Calculated properties

Compound & Space group & Functional & E$_{form}$ [eV atom⁻¹] \\
\hline
ZnAl$_{2}$GeO$_{6}$ & No. 164 & rVV10 & -2.27 \\
BaMgRh$_{2}$N$_{2}$ & No. 123 & DFT-PBEsol & -0.17 \\